| Crystal | Space group | Case | expt. | Theory | Compression modulus [GPa] |
|---|---|---|---|---|---|
| CdSc | Pm-3m, No. 221 | lattice fixed to that of AgCd | - | GGA-PBEsol | 145 |
| LuS | Fm-3m | on the lattice of LaS | - | r2SCAN meta-GGA | 18 |
| B1 CsF | - | under an applied pressure of 3 GPa | CsF (NaCl structure, Fm-3m) at ambient pressure: bulk modulus = 23.5 GPa (298 K, adiabatic) | PET-OMAD-S (machine-learned potential) | 40 |
| cubic Sn3Y | - | - | - | PET-MAD-S 1.6 (machine-learned potential) | 56 |